{"formula": "Na4CuPdF8", "sg": "P-1", "xc": "r2SCAN", "highest spin magnetic moment among all atomic sites [μB]": 0.763}
{"formula": "rhombohedral Pd3Au3Al2", "sg": "R-3m", "xc": "MACE-MPA-0 (machine-learned potential)", "volume per atom [Å^3/atom]": 16.8}
{"formula": "rhombohedral PbSnSe2Te", "sg": "R3m", "xc": "r2SCAN+rVV10", "remark": "doubtful: it includes the strain energy of another functional's geometry", "formation energy per atom [eV per atom]": -0.36}
{"formula": "cubic V", "sg": "Im-3m", "expt.": "shear modulus 48.3 GPa, Young's modulus 130 GPa (bcc), C11 228.7 GPa (bcc, 298 K), C12 118.7 GPa (bcc, single crystal, 298 K)", "xc": "PBEsol", "DOS near E_F (about ±0.2 eV) [states/eV per atom]": 1.709, "⟨v_F⟩ [10⁵ m/s]": 4.094, "G_VRH [GPa]": 34.24, "Hill-averaged Young's modulus [GPa]": 97.11, "single-crystal elastic constant C11 [GPa]": 293.9, "single-crystal elastic constant C12 [GPa]": 150.2}